First-principles data

r2SCAN predicts that an O atom (bonded to 3 In and 1 Zn; 2.70 Å from the defect) at an O vacancy holding one H (charge -1; as H on metal; the missing O was bonded to 4 In; nearest metals In at 1.9 Å, In at 2.0 Å, In at 2.5 Å, In at 2.7 Å and Ga at 3.6 Å) in low-density amorphous InGaZnO$_4$ (5.53 g/cm³) (remark: not checked against measurements; a learned potential made the glass; metals trap two of the electrons, and in HSE06 such forms are almost never as stable as charge +1; includes a lasting rearrangement of the glass; without the cell's charged background, about 0.2 eV higher per unit of positive charge; with the core hole its sign may differ) has an initial-state chemical shift of the O 1s binding energy from its mean in the defect-free film of -0.18 eV and a defect-induced initial-state shift in the O 1s binding energy of the same atom of -0.18 eV.